Simulation summary

MnKRbS3 (space group P-1)
functional: r2SCAN+rVV10
quadrupole coupling size (K): 1.73 MHz
highest NQR line (K): 0.991 MHz
field gradient Vzz (Mn): -3.14 ×10²¹ V/m²
field gradient's asymmetry (Mn): 0.18
quadrupole coupling size (Mn): 25.1 MHz
highest NQR line (Mn): 7.47 MHz

MnSeO4 (manganese(II) selenate) (space group Pmn2_1)
functional: DFT-HSE06
calculated least direct gap: 4.21 eV

Mg3K2RbH9 (space group R-3m)
functional: DFT-r2SCAN
mean Bader basin volume (Rb): 25.8 Å³
mean Bader basin volume (K): 21.5 Å³
mean Bader basin volume (Mg): 5.9 Å³
mean Bader basin volume (H): 14.4 Å³

C17H15BrO (space group P2_1)
functional: r2SCAN+rVV10
quadrupole coupling size (Br): 549 MHz
highest NQR line (Br): 275 MHz

Ga3Ag5Sr2 (space group P-4m2)
functional: DFT-r2SCAN
width of hyperbolic range: 0.00 eV
mean interband ε2 from 800 to 2500 nm: 43

MoW2NbS8 (space group Pmm2)
functional: r2SCAN+rVV10
field gradient Vzz (Nb): -6.03 ×10²¹ V/m²
field gradient's asymmetry (Nb): 0.03
quadrupole coupling size (Nb): 46.7 MHz
highest NQR line (Nb): 7.78 MHz
field gradient Vzz (Mo): -7.45 ×10²¹ V/m²
field gradient's asymmetry (Mo): 0.09

NiFe3Zr3Ge2 (space group P-62m)
functional: DFT-r2SCAN
energy of formation: -0.48 eV/atom

Pt12FeY3 (space group P4/mmm)
functional: DFT-r2SCAN
volume: 16.6 Å³/atom

HoAgCs2Cl6 (space group Fm-3m)
functional: r2SCAN+rVV10 shifted to the HSE06 gap
onset of direct absorption at 10 per μm: 5.94 eV
direct absorption at 589 nm: 0.00 per μm
efficiency of an ideal solar cell 0.5 μm thick by direct absorption: 0.0 %

LuTlGeS3 (space group P2_1/m)
functional: DFT-HSE06
calculated least direct gap: 1.84 eV
calculated band gap with spin-orbit coupling: 1.56 eV
calculated least direct gap with spin-orbit coupling: 1.83 eV

Ag2SO4 (silver(I) sulfate) (space group I-42m)
functional: DFT-r2SCAN
energy above hull: 26 meV/atom
cohesive energy: 3.83 eV/atom
density: 4.90 g/cm³
observed: Ag2SO4 (orthorhombic, Fddd): density = 5.45 g/cm³ (302.4 K)

C6H4Cl3NO2S (space group P21/c)
functional: r2SCAN+rVV10
mean Bader basin volume (C): 10.4 Å³
mean Bader basin volume (H): 5.9 Å³
mean Bader basin volume (O): 18.3 Å³
mean Bader basin volume (N): 12.0 Å³
mean Bader basin volume (S): 6.4 Å³
mean Bader basin volume (Cl): 28.6 Å³

ZnY4N2S (space group P-6m2)
functional: DFT-r2SCAN
electrons per atom (filled shells, S 3p): 4.7
band centre from the Fermi level (filled shells, S 3p): -4.60 eV

Ag4Mg5Ca2 (space group Fmmm)
functional: DFT-r2SCAN
energy of formation: -0.13 eV/atom

V2O3(SeO3)2 (space group P21/c)
functional: r2SCAN+rVV10
mean Bader charge (V): 2.31 e
mean Bader charge (Se): 2.19 e
mean Bader charge (O): -1.00 e

Zn4PdTi3 (space group P4/mmm)
functional: DFT-r2SCAN
mean Bader charge (Ti): 1.10 e
mean Bader charge (Pd): -0.64 e
mean Bader charge (Zn): -0.66 e

La6Pt5Cu (space group P-1)
functional: DFT-r2SCAN
mean Bader charge (La): 1.45 e
mean Bader charge (Pt): -1.61 e
mean Bader charge (Cu): -0.64 e

Hf4Ni2AsP (space group Pm)
functional: DFT-r2SCAN
mean interband ε2 from 800 to 2500 nm: 34

WC-type niobium mononitride (space group P-6m2)
functional: DFT-r2SCAN
interband ε2 (0.5 eV): 7.9
interband ε2 (0.75 eV): 7.6
interband ε2 (1 eV): 6.7
interband ε2 (1.25 eV): 6.6
interband ε2 (1.5 eV): 8.2
interband ε2 (2 eV): 11

BeHgO2 (space group I-42d)
functional: DFT-r2SCAN
electrons per atom (filled shells, Hg 5d): 9.9
band centre from the valence band top (filled shells, Hg 5d): -5.44 eV
electrons per atom (filled shells, O 2p): 5.0
band centre from the valence band top (filled shells, O 2p): -2.62 eV

BeS (space group P63mc)
functional: DFT-r2SCAN
mean electron mass: 0.54 m_e

InCs3O3 (space group C2/m)
functional: r2SCAN+rVV10
field gradient Vzz (In): 15.0 ×10²¹ V/m²
field gradient's asymmetry (In): 0.13
quadrupole coupling size (In): 281 MHz
highest NQR line (In): 46.7 MHz

C8H11BO4 (space group P-1)
functional: r2SCAN+rVV10
electrons per atom (filled shells, C 2p): 2.8
band centre from the valence band top (filled shells, C 2p): -4.99 eV
electrons per atom (filled shells, H 1s): 0.6
band centre from the valence band top (filled shells, H 1s): -5.75 eV
electrons per atom (filled shells, B 2p): 1.3
band centre from the valence band top (filled shells, B 2p): -5.25 eV

PrAlSi2 (space group P-3m1)
functional: DFT-r2SCAN
bulk modulus: 81 GPa

InZnYCa (space group P4mm)
functional: DFT-r2SCAN
interband ε2 (0.5 eV): 44
interband ε2 (0.75 eV): 27
interband ε2 (1 eV): 19
interband ε2 (1.25 eV): 15
interband ε2 (1.5 eV): 15
interband ε2 (2 eV): 21

YCe3N4 (space group Cmmm)
functional: DFT-r2SCAN
mean Bader charge (Ce): 1.77 e
mean Bader charge (Y): 1.91 e
mean Bader charge (N): -1.81 e

C15H16N4O (space group P-1)
functional: r2SCAN+rVV10 shifted to the HSE06 gap
onset of direct absorption at 1 per μm: 4.06 eV
calculated onset above band gap: 0.00 eV
onset of direct absorption at 10 per μm: 4.11 eV
direct absorption at 589 nm: 0.00 per μm
efficiency of an ideal solar cell 0.5 μm thick by direct absorption: 0.0 %

InTi6Si (space group P-6m2)
functional: DFT-r2SCAN
volume: 16.7 Å³/atom

AcSmRb2Te4 (space group P2/m)
functional: r2SCAN+rVV10 shifted to the HSE06 gap
remark: 4f levels left out
calculated onset above band gap: 0.48 eV
onset of direct absorption at 10 per μm: 2.88 eV
direct absorption at 589 nm: 0.00 per μm
efficiency of an ideal solar cell 0.5 μm thick by direct absorption: 8.4 %

MoTa2Te6 (space group Cm)
functional: r2SCAN+rVV10
sizes of spin moments (with spin-orbit coupling, Mo): 0.58 μB

MnLi4H6 (space group Im-3m)
functional: DFT-r2SCAN
mean Bader basin volume (Li): 3.8 Å³
mean Bader basin volume (Mn): 12.1 Å³
mean Bader basin volume (H): 12.1 Å³

Ni4WP16 (space group C2/c)
functional: DFT-r2SCAN
resistivity times mean free path along worst axis: 54.8 ×10⁻¹⁶ Ω m²